Simulation summary

When cubic TiPbO<sub>3</sub> is calculated with PBE0, the calculated band gap is 3.41 eV.